Computed values

potassium gallium germanide KGaGe [P6_3/mmc, #194]
functional: DFT-r2SCAN
magnetic moment per atom: 0.0 Bohr magnetons per atom

manganese titanium sulfide MnTi7S24 [P1, #1]
functional: r2SCAN+rVV10
remark: the magnetic order is undecided
magnetic moment per atom: 0.1 Bohr magnetons per atom

hafnium cobalt germanide HfCoGe2 [P4/nmm, #129]
functional: DFT-r2SCAN
magnetic moment per atom: 0.0 Bohr magnetons per atom

weberite-type Y3TaO7 [C222_1, #20]
functional: DFT-HSE06
magnetic moment per atom: 0.0 Bohr magnetons per atom

calcium lanthanum tantalum oxide Ca2LaTaO6 [Pc, #7]
functional: DFT-r2SCAN
magnetic moment per atom: 0.0 Bohr magnetons per atom

Li2NiO2 [P-3m1]
functional: r2SCANh
remark: the magnetic order is undecided
magnetic moment per atom: 0.0 Bohr magnetons per atom

Cu16MgCd7Si8S32 [Cm, #8]
functional: DFT-HSE06
magnetic moment per atom: 0.0 Bohr magnetons per atom

nickel rhodium arsenide NiRhAs [P4/nmm, #129]
functional: DFT-r2SCAN
magnetic moment per atom: 0.0 Bohr magnetons per atom

lanthanum nickel nitride LaNiN3 [C2/m, #12]
functional: DFT-r2SCAN
magnetic moment per atom: 0.0 Bohr magnetons per atom

intermetallic MoPd3 [R-3m, #166]
functional: DFT-r2SCAN
magnetic moment per atom: 0.0 Bohr magnetons per atom

silver molybdenum bromide Ag2MoBr6 [R-3, #148]
functional: r2SCAN+rVV10
magnetic moment per atom: 0.2 Bohr magnetons per atom

Li3FeAl2O6 [C2/m]
functional: DFT-r2SCAN
magnetic moment per atom: 0.0 Bohr magnetons per atom